First-principles data

4H-SiC, F_C-C_Si pair, 4H polytype, -1 charge state, C site with 4 Si neighbors at 1.88–1.90 Å and Si site with 4 C neighbors at 1.89–1.90 Å by r2SCAN (remark: such values missed their lab check) => C 1s initial-state CLS (binding-energy scale, perfect-crystal reference) of one atom at a distance of 1.3 Å from the defect centre 1.38 eV, C 1s initial-state CLS (binding-energy scale, perfect-crystal reference) of one atom at a distance of 1.7 Å from the defect centre 0.15 eV, ΔEB(C 1s) relative to the perfect crystal (initial state, mean of 2 atoms 2.1 Å from the defect centre) 0.14 eV, ΔEB(C 1s) relative to the perfect crystal (initial state, mean of 2 atoms 3.2 Å from the defect centre) -0.36 eV, ΔEB(C 1s) relative to the perfect crystal (initial state, mean of 2 atoms 4.0 Å from the defect centre) -0.55 eV, initial-state C 1s BE shift vs. pristine bulk (one atom at 4.2 Å from the defect center, lower-valued of 2 distinct environments there) -0.54 eV